Computed values

hexagonal TaNbPb$_2$S$_4$ in P$\bar{6}$m2, No. 187, (1+1) SL
functional: PET-OMAD-S (machine-learned potential)
formation energy: -0.97 eV per atom

tetragonal Cu$_6$PdRhN$_2$ in P4/mmm, No. 123, (2+2) SL
functional: MACE-MPA-0 (machine-learned potential)
volume: 11.6 Å³ per atom

TiS$_2$ (titanium disulfide), two-dimensional structure, bilayer, 180° twist, S on top of Ti
functional: SCAN
remark: doubtful
electron affinity: 5.87 eV

monoclinic Au$_3$CuSn$_4$ in P2/m, No. 10
functional: DFT-PBEsol
density of states within about 0.4 eV of the Fermi level: 0.351 states/eV per atom

ZrTe$_2$ (zirconium ditelluride), two-dimensional structure, 180°-twisted bilayer, Te-on-Te stacking
functional: rev-vdW-DF2
work function: 5.10 eV

SnBiSbTe$_4$, two-dimensional structure, bilayer, parallel stacking, Te above subsurface Te
functional: r²SCAN+rVV10
remark: doubtful
electron affinity: 4.51 eV

monoclinic Zn$_4$Se$_2$TeS in Pm, No. 6, (1+1) SL
functional: PBE0
calculated band gap: 2.58 eV

tetragonal CdMgZn$_2$S$_4$ in P$\bar{4}$2m, No. 111
functional: DFT-PBE
electron effective mass: 0.18 electron masses

Hf2SnSiO8 in I-4m2
functional: DFT-r2SCAN
formation energy: -3.04 eV per atom

monoclinic Pd$_2$CoNiSi$_4$ in P2$_1$/m, No. 11, (2+2) SL
functional: optB88-vdW
density of states within about 0.4 eV of the Fermi level: 0.278 states/eV per atom

monoclinic Ge$_4$SSe$_3$ in Pm, No. 6
functional: rev-vdW-DF2
lattice constant a: 4.371 Å
lattice constant b: 3.840 Å
lattice constant c: 10.88 Å
density: 5.087 g/cm³
mean distance to the nearest neighbour: 2.543 Å
β of the conventional cell: 90.33 °

Hf$_2$N$_2$IBr, two-dimensional structure, bilayer, 180° twist, I on top of Hf
functional: r²SCAN+rVV10
remark: doubtful
electron affinity: 4.80 eV

GaSe (gallium selenide), two-dimensional structure
functional: PBEsol+D3(BJ)
formation energy: -0.44 eV per atom

B4Fe2NiPt in Pm, periodic 1/1 multilayer
functional: PET-OMat-S (machine-learned potential)
volume: 8.7 Å³ per atom

A15 Nb$_3$Pt
functional: DFT-r2SCAN
density of states within about 0.4 eV of the Fermi level: 1.052 states/eV per atom

trigonal HfNbCN in P3m1, No. 156
functional: DFT-r2SCAN
volume: 11.4 Å³ per atom

triclinic LaScTaNbO$_8$ in P1, No. 1, (2+2) SL
functional: DFT-PBEsol
volume: 12.2 Å³ per atom

trigonal WMoSe$_2$Te$_2$ in P3m1, No. 156
functional: rev-vdW-DF2
volume: 22.8 Å³ per atom

rhombohedral AuBiPCl in R3m, No. 160
functional: rVV10
formation energy: -0.12 eV per atom

monoclinic Mg$_2$Zn$_2$S$_3$Se in Cm, No. 8, (2+2) SL
functional: PBE0@PBE
calculated band gap: 4.09 eV

MoSe2, sheet, two layers, turned 180°, Se over Mo
functional: DFT (LDA)
binding energy of the two layers: 0.229 J/m²

TaPbS2 in P63/mmc
functional: DFT-PBE
remark: doubtful
density of states within about 0.4 eV of the Fermi level: 0.303 states/eV per atom

rhombohedral NaLiTaNbO$_6$ in R3, No. 146, (1+1) SL
functional: DFT-PBEsol
electron effective mass: 1.35 electron masses

orthorhombic GaAlAsP in Pmm2, No. 25, (3+3) SL
functional: DFT-PBEsol
hole mass (harmonic mean over directions): 0.221 m_e